First-principles data

Crystal  Functional  Result
Σ7 twist (111) grain boundary in Cu with its roomy atom taken out, in a 2-fold cell  PET-MAD (a learned potential)  energy of segregation per defect -0.471 eV; GB energy 0.505 J m-2; GB excess volume 0.200 Å
Σ3 (112) twin boundary in tungsten with silicon replacing the host atom at the crowded site  r2SCAN meta-GGA  energy of segregation per defect -0.389 eV; GB energy 0.334 J m-2; GB excess volume 1.15 Å; RA 2.044 fΩ m²